Calculated properties

## ZnTiO₃ (zinc metatitanate) [Cmc2₁, orthorhombic]
r2SCAN+SOC results
spin-orbit-induced spin splitting in the valence band: 0.00 meV
SOC-induced conduction-band spin splitting: 0.00 meV

## K2HgSnO4 [C2]
r2SCAN+SOC results
spin-orbit-induced spin splitting in the valence band: 8 meV
SOC-induced conduction-band spin splitting: 0.00 meV

## wurtzite-stannite Ag₂ZnGeS₄
r2SCAN+SOC results
spin-orbit-induced spin splitting in the valence band: 3 meV
SOC-induced conduction-band spin splitting: 0.00 meV
CB spin-splitting coefficient α: 0.05 eV Å

## PdPtCl₆ (palladium platinum chloride) [C2/m, monoclinic]
r2SCAN+SOC results
spin-orbit-induced spin splitting in the valence band: 0.00 meV
k-linear spin-splitting coefficient of the valence band: 0.00 eV Å
SOC-induced conduction-band spin splitting: 0.00 meV
CB spin-splitting coefficient α: 0.00 eV Å

## ordered MgHf₀.₅Zr₀.₅N₂ [P2/m, monoclinic]
r2SCAN+SOC results
spin-orbit-induced spin splitting in the valence band: 0.00 meV
k-linear spin-splitting coefficient of the valence band: 0.00 eV Å
SOC-induced conduction-band spin splitting: 0.00 meV
CB spin-splitting coefficient α: 0.00 eV Å

## CsLi₂Br₃ (cesium lithium bromide) [Pbcn, orthorhombic]
r2SCAN+SOC results
spin-orbit-induced spin splitting in the valence band: 0.00 meV
k-linear spin-splitting coefficient of the valence band: 0.00 eV Å
SOC-induced conduction-band spin splitting: 0.00 meV
CB spin-splitting coefficient α: 0.00 eV Å

## C₆H₈N₁₀S₂Zn [P1̄, triclinic]
r2SCAN+SOC results
spin-orbit-induced spin splitting in the valence band: 0.00 meV
k-linear spin-splitting coefficient of the valence band: 0.00 eV Å
SOC-induced conduction-band spin splitting: 0.00 meV
CB spin-splitting coefficient α: 0.00 eV Å

## Fr₂NaAlH₆ (francium sodium aluminum hydride) [Fm3̄m, cubic]
r2SCAN+SOC results
spin-orbit-induced spin splitting in the valence band: 0.00 meV
k-linear spin-splitting coefficient of the valence band: 0.00 eV Å
SOC-induced conduction-band spin splitting: 0.00 meV
CB spin-splitting coefficient α: 0.00 eV Å

## ordered Ba₀.₅Sr₀.₅F₂ [P4/mmm, tetragonal]
r2SCAN+SOC results
spin-orbit-induced spin splitting in the valence band: 0.00 meV
k-linear spin-splitting coefficient of the valence band: 0.00 eV Å
SOC-induced conduction-band spin splitting: 0.00 meV
CB spin-splitting coefficient α: 0.00 eV Å

## BaMgB2O5 [P21/c]
r2SCAN+SOC results
spin-orbit-induced spin splitting in the valence band: 0.00 meV
k-linear spin-splitting coefficient of the valence band: 0.00 eV Å
SOC-induced conduction-band spin splitting: 0.00 meV
CB spin-splitting coefficient α: 0.00 eV Å

## Fr₂PdBr₆ (francium palladium bromide) [Fm3̄m, cubic]
r2SCAN+SOC results
spin-orbit-induced spin splitting in the valence band: 0.00 meV
k-linear spin-splitting coefficient of the valence band: 0.00 eV Å
SOC-induced conduction-band spin splitting: 0.00 meV
CB spin-splitting coefficient α: 0.00 eV Å

## IrSe2 [Pnma]
r2SCAN+SOC results
spin-orbit-induced spin splitting in the valence band: 0.00 meV
k-linear spin-splitting coefficient of the valence band: 0.00 eV Å
SOC-induced conduction-band spin splitting: 0.00 meV
CB spin-splitting coefficient α: 0.00 eV Å

## Ba₂CaPbSe₄ (barium calcium lead selenide) [P2/m, monoclinic]
r2SCAN+SOC results
spin-orbit-induced spin splitting in the valence band: 0.00 meV
k-linear spin-splitting coefficient of the valence band: 0.00 eV Å
SOC-induced conduction-band spin splitting: 0.00 meV
CB spin-splitting coefficient α: 0.00 eV Å

## AgSb(PO4)2 [P-3]
r2SCAN+SOC results
spin-orbit-induced spin splitting in the valence band: 0.00 meV
k-linear spin-splitting coefficient of the valence band: 0.00 eV Å
SOC-induced conduction-band spin splitting: 0.00 meV
CB spin-splitting coefficient α: 0.00 eV Å

## Ag₂HgSnTeS₃ [Cm, monoclinic]
r2SCAN+SOC results
spin-orbit-induced spin splitting in the valence band: 25 meV
SOC-induced conduction-band spin splitting: 45 meV
CB spin-splitting coefficient α: 2.0 eV Å

## Rb₂Ca₂BiAs (rubidium calcium bismuth arsenide) [P4mm, tetragonal]
r2SCAN+SOC results
spin-orbit-induced spin splitting in the valence band: 0.00 meV
SOC-induced conduction-band spin splitting: 0.00 meV
CB spin-splitting coefficient α: 0.18 eV Å